Simulation summary

[DFT-PBEsol] Au13Ag3 in Amm2, Cu substituting for Ag (next to 2 Ag and 10 Au), 1 in 6 (remark: doubtful): electronic density of states near the Fermi level (within about 0.4 eV) = 0.274 states/eV per atom
[DFT-r2SCAN] Ag6GaSn in P4/mmm, Cd substituting for Ag (next to 8 Ag and 4 Ga), 1 in 24 (remark: doubtful): electronic density of states near the Fermi level (within about 0.4 eV) = 0.263 states/eV per atom
[optB88-vdW] Ti2Co3Si in P63/mmc: electronic density of states near the Fermi level (within about 0.4 eV) = 1.061 states/eV per atom
[DFT-PBEsol] LaRh2B2N in I4/mmm, sulfur substitutional on nitrogen (SN), site fraction 1/5: electronic density of states near the Fermi level (within about 0.4 eV) = 0.190 states/eV per atom
[AM05] Sc6Ru5Co in Immm, neutral Co-on-Ru antisite (site 2 of 3), 24-atom cell: electronic density of states near the Fermi level (within about 0.4 eV) = 0.969 states/eV per atom
[HSEsol] La3RuIn in R3c, silver substitutional on indium (AgIn), site fraction 1/6: electronic density of states near the Fermi level (within about 0.4 eV) = 0.607 states/eV per atom
[r²SCAN+SOC] Sc4ZrN4 in I4/m: electronic density of states near the Fermi level (within about 0.4 eV) = 0.335 states/eV per atom
[DFT-r2SCAN] FeCo2Ga in Fm-3m, platinum substitutional on gallium (PtGa), site fraction 1/8: electronic density of states near the Fermi level (within about 0.4 eV) = 0.460 states/eV per atom, degree of spin polarisation around E_F = -25.93 %, total spin moment m_s of the cell = 44.66 μ_B, max. atomic spin moment m_s = 3.015 μ_B